Computed values

## reduced-density amorphous InGaZnO4 (ρ = 4.75 g cm⁻³), O atom (of a hydroxyl; neighbours Zn at 1.96 Å (which has 4 O), In at 2.22 Å (5 O); H at 0.963 Å; 0.96 Å from the defect) at interstitial H (charge -1; as a hydroxyl; nearest metals Zn at 2.4 Å, In at 2.7 Å, Ga at 3.0 Å, Zn at 3.4 Å and Zn at 4.0 Å)
LAK on r²SCAN geometries results
remark: such values missed their lab check; a learned potential made the glass; metals trap two of the electrons, and in HSE06 such forms are almost never as stable as charge +1; includes a lasting rearrangement of the glass
¹⁷O NMR quadrupolar coupling parameter C_Q: -7.51 MHz
asymmetry parameter of the nuclear quadrupole interaction: 0.46